{"compound": "MgPb2S2Se", "space_group": "P3m1", "system": "Cl substituting for Se, 1 in 4", "method": "HSE", "remark": "doubtful: it includes the strain energy of another functional's geometry", "substitution energy [eV]": 0.04}
{"compound": "monoclinic Sn2GeCl8", "space_group": "P21/c, No. 14", "method": "r²SCAN", "remark": "doubtful: it includes the strain energy of another functional's geometry", "energy of mixing from Sn3Cl8 and Ge3Cl8 in the P21/c structure [meV/atom]": 25.03}
{"compound": "orthorhombic chromium sulfide chloride", "space_group": "Pmmn, No. 59", "method": "vdW-DF2", "largest spin moment on one atom [μB]": 2.884}
{"compound": "tetragonal Au-Cu compound Au6Cu", "space_group": "P4/mmm, No. 123", "method": "BEEF-vdW", "density of states within about 0.4 eV of the Fermi level [states/eV per atom]": 0.265}
{"compound": "trigonal HfSn4S3Se7", "space_group": "P3m1, No. 156", "system": "neutral S on the Se site (site 3 of 7), 45-atom cell, from the pure elements", "method": "optB88-vdW", "remark": "doubtful: it includes the strain energy of another functional's geometry", "formation energy [eV]": -0.39}
{"compound": "tetragonal CsK2AsO4(100)", "space_group": "I-42m, No. 121", "system": "15.9 Å film", "method": "HSE", "ionization energy [eV]": 6.09}
{"compound": "orthorhombic Ba-Ag-Zn compound Ba2AgZn3", "space_group": "Fmmm, No. 69", "system": "Li on the Ag site, 1 in 4", "method": "DFT-LDA", "remark": "doubtful: it includes the strain energy of another functional's geometry", "substitution energy [eV]": 0.61}
{"compound": "rhombohedral hafnium zirconium vanadium selenide (HfZrVSe6)", "space_group": "R3, No. 146", "method": "r2SCAN+D3(BJ)", "remark": "doubtful: the cells may be in different spin or electronic states, so their differences needn't come from the stated change", "formation energy [eV/atom]": -1.28}